- WGeSi [No. 107], In at the Si position, 1-in-9 replacement: DFT-PBEsol substitutional energy 1.88 eV
- Ge3H, 2D sheet, F-terminated in place of the outermost H: PBE+D3(BJ) ionization potential 7.25 eV